First-principles data

- Al3PtCoPdHf3 (space group P-6): DFT (r2SCAN) near-Fermi-level density of states (DOS, window half-width ≈ 0.2 eV) 0.412 states/eV per atom
- Ga4Mo3Mn (space group P4/mmm): rMS-RPBEl (remark: not the ground state) near-Fermi-level density of states (DOS, window half-width ≈ 0.2 eV) 0.748 states/eV per atom, spin polarisation near the Fermi level -5.84 %, highest spin magnetic moment among all atomic sites 3.316 μB
- NiCu3Ti2 (space group Cmmm): BLYP near-Fermi-level density of states (DOS, window half-width ≈ 0.2 eV) 1.146 states/eV per atom
- Ni6TaSb (space group P4/mmm): optB86b-vdW near-Fermi-level density of states (DOS, window half-width ≈ 0.2 eV) 0.745 states/eV per atom
- MoSi2-type AlAu2 (space group I4/mmm): DFT-LDA near-Fermi-level density of states (DOS, window half-width ≈ 0.2 eV) 0.235 states/eV per atom, average Fermi velocity 11.55 10⁵ m/s
- MnAgF6 (space group R-3), on the lattice of ReAgF6: DFT (PBEsol) near-Fermi-level density of states (DOS, window half-width ≈ 0.2 eV) 0.758 states/eV per atom, spin polarisation near the Fermi level 97.41 %, highest spin magnetic moment among all atomic sites 2.405 μB
- Al5CuRh4 (space group P4/mmm), -2.4% biaxial strain in the (001) plane: WC (remark: doubtful) near-Fermi-level density of states (DOS, window half-width ≈ 0.2 eV) 0.254 states/eV per atom
- Ag4AuHf (space group F-43m), on the lattice of HfAuCu4: DFT-LDA near-Fermi-level density of states (DOS, window half-width ≈ 0.2 eV) 0.547 states/eV per atom
- SnIn2N (space group P63/mmc): DFT-LDA near-Fermi-level density of states (DOS, window half-width ≈ 0.2 eV) 0.449 states/eV per atom
- PtPd2V3 (space group P4/mmm): DFT (r2SCAN) near-Fermi-level density of states (DOS, window half-width ≈ 0.2 eV) 0.793 states/eV per atom, G_Hill 116.5 GPa, Hill Young's modulus E_H 299.1 GPa, elastic constant C11 478.4 GPa, elastic constant C12 60.03 GPa, elastic constant C13 156.8 GPa
- ZrVCN (space group R3m), -0.5% uniaxial strain along [0001]: DFT (r2SCAN) near-Fermi-level density of states (DOS, window half-width ≈ 0.2 eV) 0.442 states/eV per atom, average Fermi velocity 4.073 10⁵ m/s, E_strain 0.380 meV atom⁻¹, uniaxial stress (tension positive) -2.112 GPa
- GaNiAgTi (space group F-43m): DFT (PBEsol) near-Fermi-level density of states (DOS, window half-width ≈ 0.2 eV) 0.515 states/eV per atom, average Fermi velocity 3.330 10⁵ m/s, G_Hill 23.53 GPa, Hill Young's modulus E_H 67.18 GPa, elastic constant C11 157.3 GPa, elastic constant C12 152.9 GPa
- CoGe2 (space group P42/mnm), +3% biaxial strain in the (001) plane, other dimensions held: DFT (PBEsol) near-Fermi-level density of states (DOS, window half-width ≈ 0.2 eV) 0.586 states/eV per atom, E_strain 25.51 meV atom⁻¹, average in-plane stress (σ_xx + σ_yy)/2 (tensile > 0) 7.740 GPa
- Rh5Al3 (space group Cmmm), on the lattice of Pd5Al3: hybrid DFT (HSE06) near-Fermi-level density of states (DOS, window half-width ≈ 0.2 eV) 0.427 states/eV per atom
- Ta3TiW2C3 (space group P3m1): hybrid DFT (HSE06) near-Fermi-level density of states (DOS, window half-width ≈ 0.2 eV) 0.329 states/eV per atom
- Sn4AgAu2 (space group R-3m), on the lattice of Pt2AgSn4: DFT (PBEsol) near-Fermi-level density of states (DOS, window half-width ≈ 0.2 eV) 0.382 states/eV per atom
- Mn2TaP2 (space group I4/mmm), on the lattice of ZrMn2P2: LDA (VWN) near-Fermi-level density of states (DOS, window half-width ≈ 0.2 eV) 0.982 states/eV per atom
- NiZr2HfSi4 (space group Pm), -1.5% biaxial strain in the (010) plane: DFT-LDA near-Fermi-level density of states (DOS, window half-width ≈ 0.2 eV) 0.518 states/eV per atom
- antiperovskite InSc3N (space group Pm-3m), at 4.5 GPa: HSEsol near-Fermi-level density of states (DOS, window half-width ≈ 0.2 eV) 0.364 states/eV per atom
- Pu4SeS3 (space group Pm-3m), +1.6% biaxial strain in the (001) plane: DFT (r2SCAN) near-Fermi-level density of states (DOS, window half-width ≈ 0.2 eV) 1.794 states/eV per atom, spin polarisation near the Fermi level 85.42 %, highest spin magnetic moment among all atomic sites 5.483 μB, E_strain -45.03 meV atom⁻¹, average in-plane stress (σ_xx + σ_yy)/2 (tensile > 0) 2.356 GPa
- In2Au6Ge (space group C2/m), on the lattice of Au6In2Ag: SG4 near-Fermi-level density of states (DOS, window half-width ≈ 0.2 eV) 0.353 states/eV per atom
- Mo3Re2V2 (space group C2/m): hybrid DFT (HSE06) near-Fermi-level density of states (DOS, window half-width ≈ 0.2 eV) 0.400 states/eV per atom
- Ca6Mg2CN (space group P4/mmm): DFT (PBEsol) near-Fermi-level density of states (DOS, window half-width ≈ 0.2 eV) 0.895 states/eV per atom
- SnSiTe3 (space group P-31m): optB88-vdW near-Fermi-level density of states (DOS, window half-width ≈ 0.2 eV) 0.426 states/eV per atom
- Ga2Ti5 (space group C2/m): DFT (r2SCAN) near-Fermi-level density of states (DOS, window half-width ≈ 0.2 eV) 0.813 states/eV per atom
- TaAu3Te4 (space group P-42m), +2% biaxial strain in the (001) plane, other dimensions held: DFT (r2SCAN) near-Fermi-level density of states (DOS, window half-width ≈ 0.2 eV) 0.091 states/eV per atom, E_strain 4.091 meV atom⁻¹, average in-plane stress (σ_xx + σ_yy)/2 (tensile > 0) 1.079 GPa
- Cu3Ge (space group P63/mmc): DFT (r2SCAN) near-Fermi-level density of states (DOS, window half-width ≈ 0.2 eV) 0.250 states/eV per atom
- PdNi3 (space group Imm2): DFT (r2SCAN) near-Fermi-level density of states (DOS, window half-width ≈ 0.2 eV) 1.161 states/eV per atom, average Fermi velocity 2.561 10⁵ m/s, spin polarisation near the Fermi level -76.26 %, highest spin magnetic moment among all atomic sites 0.813 μB
- AsSb (space group C2/m): r²SCAN+rVV10 near-Fermi-level density of states (DOS, window half-width ≈ 0.2 eV) 0.071 states/eV per atom
- Cd3SbCl3 (space group Pm-3m): optB88-vdW near-Fermi-level density of states (DOS, window half-width ≈ 0.2 eV) 0.117 states/eV per atom, G_Hill 19.11 GPa, Hill Young's modulus E_H 50.48 GPa, elastic constant C11 95.41 GPa, elastic constant C12 22.80 GPa, elastic constant C44 12.06 GPa
- Pt3Cu5 (space group I-4m2): hybrid DFT (HSE06) near-Fermi-level density of states (DOS, window half-width ≈ 0.2 eV) 0.286 states/eV per atom
- Ga4Fe3Mn (space group P4/mmm): DFT (PBEsol) near-Fermi-level density of states (DOS, window half-width ≈ 0.2 eV) 0.967 states/eV per atom, spin polarisation near the Fermi level -64.58 %, highest spin magnetic moment among all atomic sites 2.221 μB, magnetocrystalline anisotropy energy E_MCA (positive favors an easy axis) 0.045 meV atom⁻¹, magnetocrystalline anisotropy energy density (positive for an easy axis) 0.614 MJ/m³, m_L (most magnetic element) 0.036 μB